First-principles data

AM05 gives cubic ordered Hf$_{0.5}$Zr$_{0.5}$Mo$_{2}$ in F-43m a density of states within about 0.4 eV of the Fermi level of 0.605 states/eV per atom.

DFT-PBEsol predicts that a neutral Ga-on-Au antisite in AuGa2 in Fm-3m (24-atom cell) (remark: doubtful) has a density of states within about 0.4 eV of the Fermi level of 0.316 states/eV per atom.

DFT-PBE predicts that the O$_\text{C}$ defect in hexagonal W$_{3}$Nb$_{2}$C$_{2}$N$_{3}$ in P-6m2 (site fraction 1/8) has a density of states within about 0.4 eV of the Fermi level of 0.327 states/eV per atom.

DFT-PBE predicts that hexagonal dihafnium sulfide (Hf$_{2}$S) in P6$_{3}$/mmc (-0.8% biaxial strain in the (0001) plane) has a density of states within about 0.4 eV of the Fermi level of 0.431 states/eV per atom.

DFT-r2SCAN predicts that the Sb$_\text{V}$ defect (next to 6 S) in monoclinic V$_{2}$W$_{2}$S$_{7}$Se in Pm (site fraction 1/4) has a density of states within about 0.4 eV of the Fermi level of 0.373 states/eV per atom.

SCAN predicts that orthorhombic hafnium trialuminide (HfAl$_{3}$) in Fmmm has a density of states within about 0.4 eV of the Fermi level of 0.290 states/eV per atom.

DFT-r2SCAN gives the Ti$_\text{Ru}$[0] defect in cubic intermetallic TiNbRu$_{2}$ in Fm-3m (32 atoms per supercell) a density of states within about 0.4 eV of the Fermi level of 0.639 states/eV per atom.

SCAN predicts that the V$_\text{Ta}$[0] defect in rhombohedral hafnium tantalum carbide HfTaC$_{2}$ in R-3m (32 atoms per supercell) has a density of states within about 0.4 eV of the Fermi level of 0.198 states/eV per atom.

DFT (LDA) gives a neutral H interstitial in Ti in Fm-3m (27-atom cell) a density of states within about 0.4 eV of the Fermi level of 1.567 states/eV per atom.

DFT-r2SCAN predicts that a neutral O vacancy (site 3 of 8) in NbWTi2O8 in #6 (24-atom simulation cell) has a density of states within about 0.4 eV of the Fermi level of 0.361 states/eV per atom.

DFT-PBEsol predicts that AlB2-type titanium diboride has a density of states within about 0.4 eV of the Fermi level of 0.125 states/eV per atom.

r2SCAN+rVV10 predicts that the P$_\text{N}$ defect (site 2 of 2) in orthorhombic NbTi$_{2}$CN$_{2}$ in Imm2 (10% P doping) has a density of states within about 0.4 eV of the Fermi level of 0.383 states/eV per atom.